- AlN(10-10) slab with each top Al terminated by a single NH2 and each top N by a single H, Al atom (bonded to 3 C, and to N of the surface) of intact adsorbed AlMe3, surface concentration Γ = 1.08 nm⁻²: r²SCAN ΔSCF on r²SCAN+rVV10 geometries (remark: its lab check passed, but had no case like this) ΔBE(Al 2p3/2) vs. the substrate peak -1.19 eV, initial-state contribution to the Al 2p3/2 core-level shift relative to the substrate peak -1.67 eV, core-hole screening contribution to the Al 2p3/2 BE shift relative to the substrate signal 0.48 eV
- cluster of 3 Sn atoms on a single layer of 1T-PtSe2, no reaction with the surface: GGA-PBEsol (remark: the same calculation in r2SCAN+rVV10 missed its lab check) E_upright/heaped − E_flat 0.17 eV
- HfO2(-111) (monoclinic, hydroxylated, terminal OH 2.3/nm², bridging OH 2.3/nm²), band of the Mo-Cl stretch of Cl bonded to Mo (mixed with the Hf-O stretch of O bonded to Hf and Mo; one mode per cell) at the reacting site before the step O-MoO2Cl* + H2O → O-MoO2(OH)* + HCl (earlier: MoO2Cl2 binds at O-H and loses Cl as HCl), slab model with a cell area of 1.3 nm²: rev-vdW-DF2 (remark: not checked against measurements) infrared intensity per cell for polarization perpendicular to the surface 3.4 km/mol
- a-Y2O3, one He atom, at one cell's bottleneck, in a ring of 3 Y and 3 O atoms, centred 1.93 Å from the nearest atom of the undisturbed glass, closest contact He to O 2.12 Å: PBE0-D3(BJ) on r²SCAN+rVV10 geometries (remark: not checked against measurements; a learned potential made the glass) E_a for permeation (highest transition state on the easiest route through the glass vs. the free gas) 1.37 eV, diffusion barrier (highest point on the lowest-barrier path through the glass, relative to the lowest-energy site) 1.15 eV
- Pb/1T-SnS2 monolayer (single adatom): transition-state theory on rev-vdW-DF2 with r²SCAN+rVV10's prefactor (remark: the same calculation in r2SCAN+rVV10 missed its lab check on barriers) hop frequency per pathway in the easiest direction at 25 °C 2.6e+07 s⁻¹, hop frequency per pathway in the easiest direction at 100 °C 2.6e+08 s⁻¹, hop frequency per pathway in the easiest direction at 250 °C 3.7e+09 s⁻¹, hop frequency per pathway in the easiest direction at 400 °C 1.6e+10 s⁻¹
- rutile MgF2 (P4_2/mnm, #136), C_Mg defect, best-case growth conditions for incorporation, μ_C = 0 eV and μ_Mg = -6.51 eV with the elemental standard states as zero: r²SCAN with HSE06 band edges (remark: not checked against measurements) formation energy at the VBM for charge state +2 -1.77 eV, formation energy at the VBM for charge state +1 2.09 eV, formation energy at the VBM for charge state 0 6.59 eV, formation energy at the VBM for charge state -1 12.43 eV, formation energy (E_F = E_g/2) 6.59 eV
- Ti2CN (I4_1/amd, #141), vacancy-assisted Bi migration, atomically ordered alloy, impurity substituting for titanium and paired with a vacant titanium site: r²SCAN (remark: not checked against measurements; activation energies built on it missed their lab check) E_m (3D) 4.26 eV
- non-crystalline In-Zn oxide of metal composition In:Zn = 2:1, O atom (neighbours In at 2.06 Å (which has 6 O), In at 2.10 Å (5 O), In at 2.15 Å (6 O)), quenched structure 1, no defects, broadening of 1 eV, energy axis shifted so the ZnO peak matches experiment: r²SCAN with a full core hole (remark: such values missed their lab check; a learned potential made the glass) oxygen K-edge XAS onset (0.25 Mb cross-section threshold) 531.05 eV, O K-edge XAS centroid (528–548 eV) 538.24 eV, position of the 1st of 3 absorption peaks at the O K edge 532.8 eV, O K-edge absorption peak energy (2nd of 3 peaks) 536.3 eV, O K-edge XAS peak energy E_peak (3rd of 3) 539.2 eV